Computed values

ωB97M-V//PBE0-D3(BJ) predicts that the gas-phase reaction NiCl2(AsH3) → NiCl2 + AsH3 (remark: this method missed its lab check) has a reaction Gibbs energy, Δ_rG, at T = 500 K and p = 1 bar of 2 kJ mol⁻¹ and a reaction Gibbs energy, Δ_rG, at T = 700 K and p = 1 bar of -22 kJ mol⁻¹.